Simulation summary

amorphous Ga2O3, O atom (bonded to 3 Ga at 1.81 to 1.99 Å), defect-free, quenched sample 3 by r²SCAN (remark: such values missed their lab check; a learned potential made the glass) → NQCC C_Q for ¹⁷O 6.64 MHz, asymmetry parameter of the nuclear quadrupole interaction 0.49
Σ15 (5-12)[11-2] symmetric tilt grain boundary in bcc Mo by RPBE (remark: the same calculation in r2SCAN missed its lab check) → grain-boundary energy, γGB 1.930 J/m^2
pair of neutral Ar and Ba atoms in vacuum, lowest electronic state found, spin-unrestricted by scalar-relativistic ωB97M-V (remark: unlike r2SCAN's) → excess of α over β electrons at an interatomic distance of 1 Å 0.00, excess of α over β electrons at an interatomic distance of 1.2 Å 2, excess of α over β electrons at an interatomic distance of 1.3 Å 2, excess of α over β electrons at an interatomic distance of 1.5 Å 0.00
adsorbed H2O on Al-terminated θ-CuAl2(001) by RPBE//rev-vdW-DF2 (remark: the same calculation in rev-vdW-DF2 missed its lab check) → energy of adsorption (negative = exothermic) -0.29 eV
monoclinic (P21/c) HfO2 with Sr on 3.12% of the cation sites and compensating vacancies on 1.56% of the O sites, clamped to the polar phase's (001) plane at +3% biaxial strain, in its own lowest orientation, one quasi-random Hf31SrO63 cell by LDA (remark: not checked against measurements) → shortest lattice parameter of the pseudocubic cell 5.047 angstrom, bpc (apc ≤ bpc ≤ cpc) 5.132 angstrom, max(apc, bpc, cpc) 5.349 angstrom
pair of neutral Li and Ag atoms in vacuum, lowest electronic state found, relative to the separate atoms by scalar-relativistic CCSD(T) (remark: not checked against measurements) → V(r = 0.35 Å) 832.1 eV, V(r = 0.4 Å) 583.2 eV, V(r = 0.45 Å) 419.3 eV, V(r = 0.5 Å) 309.1 eV, V(r = 0.6 Å) 179.3 eV, V(r = 0.7 Å) 110.1 eV
O3-based thermal ALD of ruthenium from [Ru(acac)2(CO)2] on Ru(0001), doses: 10 Pa for 2 s then 100 Pa for 10 s, with 5 s purges, acac: acetylacetonate by a mean-field microkinetic model on r2SCAN+rVV10//rev-vdW-DF2 (worse than guessing on published processes) (remark: this model missed its lab check; the model has no sink for the precursor's carbon, so any that stays limits growth; no sign that the precursor is stable) → maximum deposition temperature within the ALD window, scanned from 50 to 400 °C 400 °C
O-atom loss on electron ionization of gaseous IrO2Cl (products: IrOCl⁺ + O + 2 e⁻) by PBE0-D3(BJ)//ωB97X-D3(BJ) (remark: not checked against measurements) → 0 K thermochemical limit for the reaction 14.74 eV
RhO2* → RhO* + O* on Rh(211) by rev-vdW-DF2 → dTS(Rh-O), breaking bond 2.49 angstrom, ν‡ (magnitude of the imaginary frequency, fixed slab) 184 cm⁻¹, total net Bader charge of the adsorbed species in the TS geometry -1.16 e, ZPE(TS) − ZPE(reactant state) -0.02 eV
gaseous Ta(OMe)2, name: dimethoxotantalum by ωB97M-V without VV10//ωB97X-D3(BJ) (remark: not checked against measurements; a ground state's spin is unsure) → isotropic static electronic polarizability 14.9 Å^3
wurtzite BeO (P6_3mc), phosphorus dopant on an oxygen site (P_O) by HSE (remark: an unsure finite-size correction; the host's gap may be too narrow; not checked against measurements) → (5+/2+) charge transition level above the VBM 2.42 eV, (5+/2+) charge transition level below the CBM 7.14 eV
gas-phase dissociative electron attachment e⁻ + Nb(O)Me → NbMe + O⁻ by r2SCAN-D4//ωB97X-D3(BJ) (remark: not checked against measurements) → 0 K thermochemical limit for the reaction 6.13 eV
Mo3Si (Pm-3n), chlorine dopant on a silicon site (Cl_Si) by r²SCAN → relaxation volume in a 216-site supercell 4.6 Å^3, shortest defect–Mo distance 2.49 angstrom, Δr(Cl), displacement of the defect atom from the site centre 0.42 angstrom, QTAIM charge of the Cl defect atom -0.82 e
InGaZnO4 (amorphous, quench rate = 270 K/ps), In atom (neighbours O at 2.15, 2.26, 2.30 and 2.31 Å; nearest metal Zn at 3.13 Å; 3.27 Å from the defect) with the most spin in its sphere at an O vacancy holding one H (charge 0; as H on metal; the missing O was bonded to 2 In and 1 Ga; nearest metals Ga at 1.7 Å, In at 2.3 Å, In at 3.3 Å, Ga at 3.5 Å and Zn at 3.7 Å) by r²SCAN (remark: a learned potential made the glass; this form is never the stable one in HSE06) → site-projected s spin magnetisation (PAW sphere) 0.222 electrons, p-orbital spin population in the atom's PAW sphere 0.084 electrons, net spin of d character in the atom's projector augmented-wave sphere -0.002 electrons
H interstitial in amorphous In-Ga-Zn-O (In:Ga:Zn = 2:1:1), mean over O sites bonded to 3 In + 1 Zn by r²SCAN (remark: a learned potential made the glass; not checked against measurements) → relative site energy versus the average O site (q = +1) 0.02 eV
amorphous SiO2 surface bearing 4.1 OH groups per nm², butylamine adsorbed, 1.45 nm² cell by transition-state theory on ωB97M-V//r2SCAN+rVV10 (remark: not checked against measurements; one patch of a glass that a learned potential made; the slab has a lower form) → Arrhenius Ea for molecular desorption at 250 °C 1.17 eV, log10 k_des (k_des in s⁻¹) for desorption of the intact molecule at 150 °C 4.3, log10 k_des (k_des in s⁻¹) for desorption of the intact molecule at 250 °C 7.0, log10 k_des (k_des in s⁻¹) for desorption of the intact molecule at 350 °C 8.8, log10 k_des (k_des in s⁻¹) for desorption of the intact molecule at 450 °C 10.1